Q: What does transition-state theory on rev-vdW-DF2//r2SCAN+rVV10 (no better than guessing on published processes) give for the initial uptake of dicarbonyl(methylcyclopentadienyl)(nitrosyl)molybdenum with no inhibitor on Si(100)-(2×1) with H-Si-Si-H dimers versus OH-terminated amorphous SiO2 (4.1 groups/nm²) (precursor at 10 Pa) (remark: this method missed its lab check on sticking probabilities; first steps on ideal surfaces, not a film's selectivity; one patch of a glass that a learned potential made; the slab has a lower form; this approach missed its lab check on selectivity)?
A: The log10(uptake rate on H-terminated Si / uptake rate on SiO2) at 150 °C is -2.1, the log10(uptake rate on H-terminated Si / uptake rate on SiO2) at 250 °C is -1.7 and the log10(uptake rate on H-terminated Si / uptake rate on SiO2) at 350 °C is -1.4.